Computed values

Crystal & System & Theory & Remark & q$_{Bader}$ of the reacting S atom at the TS [e] & q$_{Bader}$ of the reacting H atom at the TS [e] & q$_{Bader}$ of the reacting W atom at the TS [e] & q$_{Bader}$ of the reacting F atom at the TS [e] \\
\hline
zinc-blende ZnS(110) with 1 ML of H$_{2}$S (one per surface Zn), one third dissociated to SH + H & reaction S-H* + WF6 → S-WF5* + HF (first ligand exchange), 1.22 nm² cell & r²SCAN+rVV10 & the reference surface relaxed to a lower form & -0.82 & 0.53 & 3.25 & -0.68 \\